DFT results

HSE06 run on stibnite Sb2S3 (space group Pnma), interstitial Ni (remark: this charge state isn't settled) finished: minimum Ni–S interatomic distance in charge state +3 = 2.34 Å, minimum Ni–S interatomic distance in charge state +1 = 2.27 Å, minimum Ni–S interatomic distance in charge state -2 = 2.27 Å